{"formula": "hexagonal tantalum(III) nitride (TaN)", "sg": "P-6m2", "case": "freestanding [10-10]-oriented nanowire, 0.73 nm in diameter,, longitudinal transport at 300 K, one 20-atom Ta10N10 unit per period", "xc": "RPBE on rescaled r²SCAN geometries", "remark": "not checked against measurements; gapped, so only thermal carriers conduct and the value is very unsure", "ballistic conductance Gb [G₀]": 0.313, "ballistic conductance per unit cross-sectional area [×10¹⁵ S/m²]": 0.0562, "ballistic conductance per area normalized to the bulk value": 1.36, "conductivity relative to bulk at the same constant relaxation time": 0.461, "percentage of ballistic conductance carried by majority-spin electrons [%]": 38}
{"formula": "adsorbed MoBr4 on β-phase Mo2N(001) with a mixed Mo–N termination", "xc": "rev-vdW-DF2", "remark": "this method missed its lab check on binding energies", "harmonic ΔG_ads at 200 °C, 10 Pa [eV]": -4.56, "harmonic ΔG_ads at 300 °C, 10 Pa [eV]": -4.26, "harmonic ΔG_ads at 400 °C, 10 Pa [eV]": -3.96}
{"formula": "P substituting for Al at the coincidence interface of Al3Sc(111) with O-terminated α-quartz SiO2(0001)", "case": "one solute atom per 0.87 nm², matched at 3:4 surface cells, rotated by 30°, SiO2 strained by 1.7% and 1.7%", "xc": "DFT-r2SCAN", "remark": "not checked against measurements; an idealized interface, with no sites tried inside the SiO2; the partner has distorted; a lower structure may exist; the conductor would break within itself first; the fracture surfaces are metastable; the bare oxygen-rich face may have a lower form", "energy to move a solute from a substitutional site in bulk Al3Sc to the Al3Sc fracture surface (negative if bound) [eV]": -1.49}
{"formula": "reaction Al(CH3CH(CH2)CH3)(CH2CHCH2)* → Al(CH3CH(CH2)CH3)* + CH2CHCH2* on Al/Rh-terminated RhAl(110)", "xc": "rev-vdW-DF2", "remark": "this method puts whole depositions too far uphill", "ΔE_rxn (species adsorbed separately) [eV]": -0.42}
{"formula": "tetragonal YRh2Si2 (yttrium rhodium silicide)", "sg": "I4/mmm", "case": "after r2SCAN structural relaxation", "xc": "r²SCAN + spin-orbit coupling + Boltzmann transport with a constant relaxation time", "remark": "the same calculation in r2SCAN missed its lab check on Hall coefficients for a constant mean free path", "ordinary RH at 295 K (H ∥ a, low-field limit, negative if electron-like) [×10⁻¹⁰ m³/C]": 6.65, "low-field ordinary Hall coefficient RH at 295 K for B ∥ c [×10⁻¹⁰ m³/C]": 6.44, "ordinary Hall effect (OHE) coefficient averaged over orientations at 295 K (weak field, negative for electrons) [×10⁻¹⁰ m³/C]": 6.58}
{"formula": "(101) surface of α-cristobalite SiO2 with a single-silanol density of 4.9 nm⁻²", "case": "Hf atom (in C6H19GaHfN3O2; bonded to O and 3 N) of the adsorbed product of the step Ga-O-H* + Hf(NMe2)4 → Ga-O-Hf(NMe2)3* + HNMe2 (earlier: GaMe3 binds at O-H and loses Me as CH4, then H2O replaces the grafted group's Me with OH, releasing CH4 (twice)), adsorbed at a surface density of 0.61 × 10¹⁴ per cm²", "xc": "HSE06 ΔSCF on r²SCAN+rVV10 geometries", "remark": "its lab check passed, but had no case like this; its calibration, in a metal, may not carry over; the product may have lower forms; less sure for a transition metal in a compound", "Hf 4f7/2 binding energy (referenced to the vacuum level of the adsorbate-free surface, calibrated to one measured line) [eV]": 20.81}
{"formula": "bare W(110)", "case": "full inhibitor layer of benzenethiol (bound by PhSH → C6H5* + S* + ½ H2), 1.48 nm² cell, 2.0 molecules per nm²", "xc": "r²SCAN+rVV10", "remark": "the first product reacted further; this form may be reached only by further steps", "electron work function [eV]": 3.99}
{"formula": "CCO adsorbed on Ir(111)", "xc": "rev-vdW-DF2", "remark": "this method missed its lab check", "ΔEf (vs. CH4(g), H2O(g), H2(g)) [eV]": 2.71}
{"formula": "anatase TiO2 co-doped with 1 La and 1 P on Ti sites per 8 formula units", "case": "relaxed to zero stress, lowest-energy configuration sampled, SG P1, axes as in ideal anatase, a ≤ b", "xc": "DFT (LDA)", "remark": "the same calculation in PBEsol on the r2SCAN+rVV10 structure missed its lab check; the anatase cell is probably only metastable; the anatase cell is partly reconstructed", "optical dielectric constant along the a axis": 5.55, "bb component of the electronic dielectric tensor": 4.86, "high-frequency dielectric constant along c": 4.85}
{"formula": "Si(110) with a monolayer of F (one on each outermost Si atom)", "case": "etch step (*Si)SiF3 → *SiF + SiF2(g) (SiF2 leaving; once the site has reacted with 2 F2), 1.25 nm² surface cell", "xc": "r²SCAN+rVV10", "remark": "this method missed its lab check on desorption; may include the relief of strain in an etched pit", "reaction energy to separated products [eV]": 1.32, "energy required to desorb the volatile reaction product [eV]": 0.28}
{"formula": "C2/m β-Ga2O3 as a free-standing (-201) film of 2 cation layers", "case": "12.2 x 3.0 x 5.8 Å reference cell for hkl, uncovered surfaces", "xc": "r²SCAN+rVV10", "remark": "not checked against measurements; the film left that phase as it relaxed, and what it became depends on the search", "excess stress per surface in the direction of the 3.04 Å cell edge (positive values tensile) [N/m]": 1.63, "surface excess stress per side of the slab, at right angles to the 3.04 Å cell axis (negative if compressive) [N/m]": -0.81, "absolute off-diagonal in-plane component of the excess stress tensor per face, with one axis along the 3.04 Å cell edge [N/m]": 0.00}
{"formula": "gas-phase reaction PbOF⁻ → PbF + O⁻", "xc": "ωB97M-V//ωB97X-D3(BJ)", "remark": "not checked against measurements", "ΔE of dissociation at 0 K [eV]": 3.97}